Crystal, Space group, Method, Formation energy relative to the convex hull [meV per atom]
TiCoIrPt, Pmmm, DFT-r2SCAN, 1